HSE06 + SOC run on BiLaSrBaO6 in P-1, mobile electrons finished: Seebeck coefficient at 600 K (doping 1e+18 per cm³) = -574 μV/K, Seebeck coefficient at 600 K (doping 1e+19 per cm³) = -378 μV/K, Seebeck coefficient at 600 K (doping 1e+20 per cm³) = -201 μV/K, Seebeck coefficient at 600 K (doping 1e+21 per cm³) = -75 μV/K